Calculated properties

- InSiAsS (R3m), carriers: electrons: HSE06 me* (HSE06 w/o SOC, lightest direction) 0.28 m_0, HSE06 electron effective mass along the heaviest direction without SOC 0.64 m_0, assured conduction-band density of states effective mass at the HSE06 level without spin–orbit interaction 1.01 m_0, conduction-band complexity factor from non-SOC HSE06 11.4, assured electron complexity factor (HSE06, no SOC) 5.3, smallest same-k energy spacing of the first and second conduction bands near the band edge in HSE06 without spin-orbit interaction 0.46 eV